At the optB88-vdW level, ordered Cs$_{0.5}$Rb$_{0.5}$AuO (Immm) shows an elastic Debye temperature of 157.4 K. According to r2SCAN+SOC, the (100) surface of ScAlGe (P4/nmm) (7.7 Å film) has a surface energy of 1.22 J/m². According to mTASK, the (100) surface of CeNiSb2 (P4/nmm) (13.0 Å film) has a work function of 3.50 eV. According to DFT-PBEsol, the (110) face of calcium rhodium nitride (CaRhN) (P4/mmm) (10.1 Å thick film) has a surface energy of 0.83 J/m². At the r2SCAN+D3(BJ)-ATM level, an intermetallic ScAgGa(100) slab (Immm) (6.7 Å thick film) shows a calculated band gap of 0.00 eV. At the DFT-HSE06 level, a neutral Fr vacancy in Fr2KAgF6 (Fm-3m) (30-atom cell) (remark: doubtful: the average over energy may be far from the value at the Fermi level itself, and can even change the other way) shows a density of states within about 0.4 eV of the Fermi level of 0.278 states/eV per atom. At the DFT-PBEsol level, barium indium oxide (Ba$_{4}$In$_{2}$O) (I4$_{1}$/amd) shows a volume of 31.8 Å³ per atom. According to B3LYP, Ru$_\text{Si}$ in stannite Cu$_{2}$HgSiTe$_{4}$ (1 out of 5) has a calculated widest gap near the Fermi level of 1.370 eV and a calculated gap between filled and empty levels of 1.370 eV. According to SevenNet-0 (machine-learned potential), intermetallic TiMnFeCo (F$\bar{4}$3m) has a shear modulus (Hill average) of 38.23 GPa, a Young's modulus (Hill average) of 104.7 GPa, an elastic constant C11 of 175.3 GPa, an elastic constant C12 of 111.7 GPa, an elastic constant C44 of 43.22 GPa and a Poisson's ratio (Hill average) of 0.369. According to DFT-r2SCAN, the (10-10) surface of YNb2B6 (P6/mmm) (18.8 Å film) has a calculated band gap of 0.00 eV. At the DFT-PBEsol level, the (10-10) surface of LaPt2PdSi2 (P-3m1) (10.9 Å film) shows a work function of 4.59 eV. According to DFT-HSE06, CrB-type manganese monoboride has a density of states within about 0.4 eV of the Fermi level of 0.265 states/eV per atom, a spin polarisation near the Fermi level of -23.13 % and a largest spin moment on one atom of 3.197 μB. At the DFT-r2SCAN level, vanadium ruthenium germanide (VRu$_{4}$Ge$_{3}$) (I4/mmm) shows a density of states within about 0.2 eV of the Fermi level of 0.300 states/eV per atom and a largest spin moment on one atom of 1.008 μB. According to vdW-DF-cx, the (110) face of potassium mercury thallium telluride (KHgTlTe) (F$\bar{4}$3m) (11.3 Å thick film) (remark: doubtful: the cells may differ in a second way, such as a distortion that only some of them made, so their differences needn't come from the stated change) has an electron affinity of 2.13 eV. According to AM05, tantalum cobalt boride (Ta$_{2}$Co$_{6}$B) (Fm$\bar{3}$m) has a density of states within about 0.4 eV of the Fermi level of 0.620 states/eV per atom and a largest spin moment on one atom of 0.000 μB. At the DFT (LDA) level, Y2InGaAl4 (P4/mmm) shows a calculated band gap of 0.00 eV.